DFT results

When CsAmS$_{2}$ (#166) is calculated with r2SCAN+rVV10, the electrons per atom (filled shells, Cs 5p) is 5.9, the band centre from the Fermi level (filled shells, Cs 5p) is -9.13 eV, the electrons per atom (filled shells, Am 6d) is 1.9, the electrons per atom (filled shells, Am 5f) is 6.4, the band centre from the Fermi level (filled shells, Am 5f) is -0.95 eV and the electrons per atom (filled shells, S 3p) is 4.7.
When RbGeI$_{2}$Br (#8) is calculated with r2SCAN+rVV10, the electrons per atom (filled shells, Rb 4p) is 6.0, the band centre from the valence band top (filled shells, Rb 4p) is -11.80 eV, the electrons per atom (filled shells, Ge 4s) is 1.9, the band centre from the valence band top (filled shells, Ge 4s) is -7.48 eV, the electrons per atom (filled shells, Ge 4p) is 1.9 and the electrons per atom (filled shells, I 5p) is 5.3.
We ran r2SCAN on Cr$_{2}$Pd$_{4}$Cu$_{3}$ (#12) and found that its electrons per atom (filled shells, Cr 3d) is 4.9, its band centre from the Fermi level (filled shells, Cr 3d) is -1.82 eV, its electrons per atom (filled shells, Pd 4d) is 9.4, its band centre from the Fermi level (filled shells, Pd 4d) is -3.10 eV, its electrons per atom (filled shells, Cu 3d) is 9.8 and its band centre from the Fermi level (filled shells, Cu 3d) is -2.54 eV.
We ran r2SCAN on BaNiZn$_{3}$ (#63) and found that its electrons per atom (filled shells, Ba 5p) is 6.0, its band centre from the Fermi level (filled shells, Ba 5p) is -13.86 eV, its electrons per atom (filled shells, Ni 3d) is 9.1, its band centre from the Fermi level (filled shells, Ni 3d) is -1.64 eV, its electrons per atom (filled shells, Zn 3d) is 10 and its band centre from the Fermi level (filled shells, Zn 3d) is -7.34 eV.
When Eu$_{2}$(CN$_{2}$)F$_{2}$ (#164) is calculated with r2SCAN, the electrons per atom (filled shells, Eu 5d) is 0.7, the band centre from the valence band top (filled shells, Eu 5d) is -7.28 eV, the electrons per atom (filled shells, Eu 4f) is 7.0, the band centre from the valence band top (filled shells, Eu 4f) is -0.16 eV, the electrons per atom (filled shells, C 2p) is 1.9 and the band centre from the valence band top (filled shells, C 2p) is -7.77 eV.
We ran r2SCAN on ErMo$_{2}$SbO$_{9}$ (#15) and found that its electrons per atom (filled shells, Er 5d) is 1.1, its band centre from the valence band top (filled shells, Er 5d) is -3.49 eV, its electrons per atom (filled shells, Mo 4d) is 3.4, its band centre from the valence band top (filled shells, Mo 4d) is -4.29 eV, its electrons per atom (filled shells, Sb 5s) is 1.5 and its band centre from the valence band top (filled shells, Sb 5s) is -5.59 eV.
When C12H14MnN4O14 (P-1) is calculated with r2SCAN+U+rVV10, the electrons per atom (filled shells, N 2p) is 2.0, the band centre from the valence band top (filled shells, N 2p) is -8.49 eV, the electrons per atom (filled shells, H 1s) is 0.5 and the band centre from the valence band top (filled shells, H 1s) is -7.59 eV.
When CsLiSrI4 (P21/m) is calculated with r2SCAN+rVV10, the electrons per atom (filled shells, Cs 5p) is 6.0, the band centre from the valence band top (filled shells, Cs 5p) is -7.45 eV, the electrons per atom (filled shells, I 5p) is 5.7 and the band centre from the valence band top (filled shells, I 5p) is -1.23 eV.
When C$_{12}$H$_{9}$InO$_{6}$ (#26) is calculated with r2SCAN+rVV10, the electrons per atom (filled shells, In 5s) is 0.6, the band centre from the valence band top (filled shells, In 5s) is -6.30 eV, the electrons per atom (filled shells, In 5p) is 0.8, the band centre from the valence band top (filled shells, In 5p) is -5.09 eV, the electrons per atom (filled shells, H 1s) is 0.6 and the band centre from the valence band top (filled shells, H 1s) is -6.45 eV.
We ran r2SCAN on La$_{2}$GaAl (#38) and found that its electrons per atom (filled shells, Ga 4p) is 2.3, its band centre from the Fermi level (filled shells, Ga 4p) is -1.44 eV, its electrons per atom (filled shells, Al 3p) is 2.1 and its band centre from the Fermi level (filled shells, Al 3p) is -1.48 eV.
We ran r2SCAN+rVV10 on Ba2GaZrSe5 (Cmc21) and found that its electrons per atom (filled shells, Se 4p) is 4.9 and its band centre from the Fermi level (filled shells, Se 4p) is -3.84 eV.
When PdAuZnAl (#216) is calculated with r2SCAN, the electrons per atom (filled shells, Al 3p) is 2.7 and the band centre from the Fermi level (filled shells, Al 3p) is -4.21 eV.
We ran r2SCAN on TiPd6In5 (Cmmm) and found that its electrons per atom (filled shells, In 5p) is 2.2 and its band centre from the Fermi level (filled shells, In 5p) is -3.73 eV.
We ran r2SCAN+rVV10 on C$_{14}$H$_{19}$BF$_{2}$O$_{3}$ (#2) and found that its electrons per atom (filled shells, C 2p) is 2.9, its band centre from the valence band top (filled shells, C 2p) is -4.58 eV, its electrons per atom (filled shells, H 1s) is 0.7, its band centre from the valence band top (filled shells, H 1s) is -4.79 eV, its electrons per atom (filled shells, B 2p) is 0.9 and its band centre from the valence band top (filled shells, B 2p) is -7.46 eV.
When HfAgGe (#139) is calculated with r2SCAN, the electrons per atom (filled shells, Hf 5d) is 3.1, the band centre from the Fermi level (filled shells, Hf 5d) is -2.43 eV, the electrons per atom (filled shells, Ag 4d) is 9.8, the band centre from the Fermi level (filled shells, Ag 4d) is -5.30 eV, the electrons per atom (filled shells, Ge 4s) is 1.4 and the band centre from the Fermi level (filled shells, Ge 4s) is -9.27 eV.
We ran r2SCAN on Li$_{8}$Bi$_{2}$PdO$_{10}$ (#12) and found that its electrons per atom (filled shells, Bi 6s) is 1.0, its band centre from the valence band top (filled shells, Bi 6s) is -9.07 eV, its electrons per atom (filled shells, Bi 6p) is 1.1, its band centre from the valence band top (filled shells, Bi 6p) is -4.50 eV, its electrons per atom (filled shells, Pd 4d) is 8.5 and its band centre from the valence band top (filled shells, Pd 4d) is -1.79 eV.
When RbTh$_{2}$(PO$_{4}$)$_{3}$ (#15) is calculated with r2SCAN, the electrons per atom (filled shells, P 3p) is 1.0, the band centre from the valence band top (filled shells, P 3p) is -4.88 eV, the electrons per atom (filled shells, O 2p) is 4.9 and the band centre from the valence band top (filled shells, O 2p) is -2.55 eV.
When NiPd$_{3}$Ge$_{2}$ (#72) is calculated with r2SCAN, the electrons per atom (filled shells, Ge 4p) is 2.8 and the band centre from the Fermi level (filled shells, Ge 4p) is -4.54 eV.
We ran r2SCAN on Sc$_{3}$ZrAl$_{4}$ (#51) and found that its electrons per atom (filled shells, Sc 3d) is 1.9, its band centre from the Fermi level (filled shells, Sc 3d) is -1.73 eV, its electrons per atom (filled shells, Zr 4d) is 3.3, its band centre from the Fermi level (filled shells, Zr 4d) is -1.77 eV, its electrons per atom (filled shells, Al 3p) is 2.4 and its band centre from the Fermi level (filled shells, Al 3p) is -2.67 eV.
We ran r2SCAN on Sr$_{2}$AgHfS$_{5}$ (#36) and found that its electrons per atom (filled shells, Ag 4d) is 9.6, its band centre from the Fermi level (filled shells, Ag 4d) is -3.90 eV, its electrons per atom (filled shells, Hf 5d) is 2.5, its electrons per atom (filled shells, S 3p) is 5.0 and its band centre from the Fermi level (filled shells, S 3p) is -2.32 eV.
We ran r2SCAN on HfCo$_{3}$Si$_{2}$ (#12) and found that its electrons per atom (filled shells, Hf 5d) is 3.2, its band centre from the Fermi level (filled shells, Hf 5d) is -2.91 eV, its electrons per atom (filled shells, Co 3d) is 8.0, its band centre from the Fermi level (filled shells, Co 3d) is -2.10 eV, its electrons per atom (filled shells, Si 3p) is 3.0 and its band centre from the Fermi level (filled shells, Si 3p) is -4.16 eV.
When Sr$_{2}$Pt$_{4}$SnSb$_{3}$ (#115) is calculated with r2SCAN, the electrons per atom (filled shells, Pt 5d) is 9.2, the band centre from the Fermi level (filled shells, Pt 5d) is -3.56 eV, the electrons per atom (filled shells, Sn 5s) is 1.6, the band centre from the Fermi level (filled shells, Sn 5s) is -7.63 eV, the electrons per atom (filled shells, Sn 5p) is 2.9 and the band centre from the Fermi level (filled shells, Sn 5p) is -3.47 eV.
When MgIr$_{2}$Si (#225) is calculated with r2SCAN, the electrons per atom (filled shells, Ir 5d) is 8.3, the band centre from the Fermi level (filled shells, Ir 5d) is -4.19 eV, the electrons per atom (filled shells, Si 3p) is 3.0 and the band centre from the Fermi level (filled shells, Si 3p) is -6.17 eV.
We ran r2SCAN on SrIrGa$_{4}$ (#63) and found that its electrons per atom (filled shells, Ir 5d) is 8.2, its band centre from the Fermi level (filled shells, Ir 5d) is -2.80 eV, its electrons per atom (filled shells, Ga 4s) is 1.2, its band centre from the Fermi level (filled shells, Ga 4s) is -6.04 eV, its electrons per atom (filled shells, Ga 4p) is 2.1 and its band centre from the Fermi level (filled shells, Ga 4p) is -3.04 eV.
When AgHg$_{4}$F$_{10}$ (#12) is calculated with r2SCAN, the electrons per atom (filled shells, Ag 4d) is 9.3, the band centre from the valence band top (filled shells, Ag 4d) is -2.17 eV, the electrons per atom (filled shells, Hg 5d) is 9.9, the band centre from the valence band top (filled shells, Hg 5d) is -4.05 eV, the electrons per atom (filled shells, F 2p) is 5.7 and the band centre from the valence band top (filled shells, F 2p) is -2.94 eV.
We ran r2SCAN on V3CoNi4 (I4/mmm) and found that its electrons per atom (filled shells, V 3d) is 4.0, its band centre from the Fermi level (filled shells, V 3d) is -2.17 eV, its electrons per atom (filled shells, Co 3d) is 7.8, its band centre from the Fermi level (filled shells, Co 3d) is -2.72 eV, its electrons per atom (filled shells, Ni 3d) is 8.8 and its band centre from the Fermi level (filled shells, Ni 3d) is -2.53 eV.
We ran r2SCAN+U on Ag$_{2}$CuFeF$_{7}$ (#15) and found that its electrons per atom (filled shells, F 2p) is 5.7 and its band centre from the valence band top (filled shells, F 2p) is -4.35 eV.
When Ba2MnAs2 (Ibam) is calculated with r2SCAN+rVV10, the electrons per atom (filled shells, As 4p) is 4.8 and the band centre from the valence band top (filled shells, As 4p) is -1.58 eV.
When La$_{2}$Cu$_{2}$AsO$_{2}$Se (#99) is calculated with r2SCAN, the electrons per atom (filled shells, As 4s) is 1.7, the band centre from the Fermi level (filled shells, As 4s) is -10.94 eV, the electrons per atom (filled shells, As 4p) is 4.0, the band centre from the Fermi level (filled shells, As 4p) is -2.70 eV, the electrons per atom (filled shells, O 2p) is 4.6 and the band centre from the Fermi level (filled shells, O 2p) is -3.58 eV.
When Pd$_{12}$PtBi$_{3}$ (#123) is calculated with r2SCAN, the electrons per atom (filled shells, Pd 4d) is 9.3, the band centre from the Fermi level (filled shells, Pd 4d) is -2.66 eV, the electrons per atom (filled shells, Pt 5d) is 9.1, the band centre from the Fermi level (filled shells, Pt 5d) is -2.36 eV, the electrons per atom (filled shells, Bi 6s) is 1.7 and the band centre from the Fermi level (filled shells, Bi 6s) is -11.36 eV.
We ran r2SCAN on Rb4CdU3O12 (Im-3m) and found that its electrons per atom (filled shells, U 5f) is 2.5, its band centre from the valence band top (filled shells, U 5f) is -1.84 eV, its electrons per atom (filled shells, O 2p) is 4.7 and its band centre from the valence band top (filled shells, O 2p) is -1.94 eV.
We ran r2SCAN on V$_{12}$Al$_{3}$C$_{8}$ (#193) and found that its electrons per atom (filled shells, V 3d) is 3.9, its band centre from the Fermi level (filled shells, V 3d) is -2.98 eV, its electrons per atom (filled shells, Al 3p) is 2.3, its band centre from the Fermi level (filled shells, Al 3p) is -3.47 eV, its electrons per atom (filled shells, C 2p) is 3.3 and its band centre from the Fermi level (filled shells, C 2p) is -4.67 eV.